First-principles data

When Nb2Cu in P4/nmm is calculated with PET-OMat-S (machine-learned potential), the formation enthalpy is 0.06 eV/atom.